Computed values

| crystal | case | method | remark | trap energy ET − EV for the +1/-1 transition, with respect to the a-Al2O3 valence band [eV] |
|---|---|---|---|---|
| interstitial H near the interface of amorphous Al2O3 on amorphous SiO2 | 5.1 Å into the amorphous SiO2 from interface 1, bonded to 1 O at charge +1, bonded to 1 Si at charge -1 | r²SCAN | one site in one model; its depth differs with its charge; the same calculation in HSE06 missed its lab check | 2.84 |